Calculated properties

formula, space group, case, method, remark, net magnetization [μ_B/atom]
Cr2PdTe6, P-31m, at 8 GPa, LDA, -, 0.5
KMnCl3, Pm-3m, "(111) biaxial strain, ε = -2%", r2SCAN, -, 0.0
WNi7, Fm-3m, +1.6% uniaxial strain along [111], LDA, doubtful, 0.0
V3Te4, C2/m, -, PBEsol, -, 0.3